DFT results

When Ga6Al4As5P3Sb2 (C2) is calculated with DFT-HSE06, the average nearest-neighbor distance around P (CN = 4) is 2.404 Å and the average nearest-neighbor distance around As (CN = 4) is 2.464 Å.

We ran DFT-r2SCAN on ordered CdGeAs$_{0.5}$P$_{1.5}$ (C2) and found that its average nearest-neighbor distance around P (CN = 4) is 2.455 Å and its average nearest-neighbor distance around As (CN = 4) is 2.535 Å.

We ran DFT-r2SCAN on In$_6$NP$_3$As$_2$ (Cm) and found that its average nearest-neighbor distance around P (CN = 4) is 2.566 Å.

We ran DFT-r2SCAN on IrRuLaAsP (C222$_1$) and found that its average nearest-neighbor distance around P (CN = 4) is 2.317 Å.